Formula & System & Functional & Remark & Ga 2p3/2 core ionization energy (relative to the vacuum level of the surface with no adsorbate, calibrated using one experimental peak) [eV] \\
\hline
clean (10-10)-oriented GaN surface & surface Ga atom (bonded to 4 N, and to Al of the adsorbate; 1.2 Å below the adsorbate-free surface's top heavy atom) beside intact adsorbed AlCl3, surface coverage 1.01 nm⁻² & PBEsol ΔSCF on r2SCAN+rVV10 geometries & its lab check passed, but had no case like this; its calibration, in a metal, may not carry over; at best metastable, as a reacted form is lower & 1121.69 \\
Si(100)-(2×1):H,NH2 with one of each on every dimer and all NH2 along the same edge of the row & Ga atom (bonded to 3 C, and to N of the surface) of intact adsorbed GaEt3, surface coverage 0.85 nm⁻² & r2SCAN ΔSCF on r2SCAN+rVV10 geometries & its lab check passed, but had no case like this; its calibration, in a metal, may not carry over & 1120.00 \\
clean (110)-oriented GaAs surface & surface Ga atom (bonded to 3 As, and to Cl of the adsorbate; 0.4 Å below the adsorbate-free surface's top heavy atom) beside intact adsorbed AlMe2Cl, surface coverage 0.74 nm⁻² & PBEsol ΔSCF on r2SCAN+rVV10 geometries & its lab check passed, but had no case like this; its calibration, in a metal, may not carry over & 1121.78 \\
clean β-Ga2O3(010) slab & surface Ga atom (bonded to 3 O, and to Cl of the adsorbate; level with the adsorbate-free surface's top heavy atom; one of 3 alike) beside reacted SiH2Cl2 (split into SiH2 (on O) and 2 × Cl (on Ga)), surface coverage 0.73 nm⁻² & r2SCAN ΔSCF on r2SCAN+rVV10 geometries & its lab check passed, but had no case like this; the surface is metastable, as it has a lower form; its calibration, in a metal, may not carry over; other products may be lower & 1123.78 \\
hydroxylated anatase TiO2(001), with 4.7 terminal OH per nm² & Ga atom (bonded to 3 C, and to O of the surface) of intact adsorbed GaMe3, coverage 0.78 per nm² & HSE06 ΔSCF on r2SCAN+rVV10 geometries & its lab check passed, but had no case like this; the real surface's full reconstruction is left out; its calibration, in a metal, may not carry over & 1121.54 \\